formula & case & theory & remark & length of the shortest silicon–silicon bond [Å] & length of the longest silicon–silicon bond [Å] & interatomic distance of the Si-O bond (substrate to adsorbate) [Å] \\
\hline
Si(100)-p(2×2) (clean, buckled dimers) & surface Si atom (bonded to 3 Si, and to O of the adsorbate; 0.4 Å below the adsorbate-free surface's top heavy atom) beside reacted CF3COOH (split into C2F3O2 (on Si) and H (on Si)), coverage 0.85 × 10¹⁴ cm⁻² & r2SCAN+rVV10 & other products may be lower & 2.32 & 2.42 & 1.73 \\